DFT results

Formula & Symmetry & Case & Functional & Lowest zone-center optical phonon frequency (negative if imaginary) [1/cm] \\
\hline
ScCu$_4$Cd & F-43m & under biaxial strain of -1.2% in the (110) plane & r²SCAN & 114.7 \\
Cu2ZnPbS2Se2 & Fmm2 & on the lattice of Cu2ZnGeS2Se2 & r²SCAN & 44.60 \\
ordered CdS$_{0.2}$Te$_{0.8}$ & R3m & -0.8% axial strain in the [1-100] direction & r²SCAN & 21.01 \\
SnAlSe & P4/nmm & - & HSE06 & -86.58 \\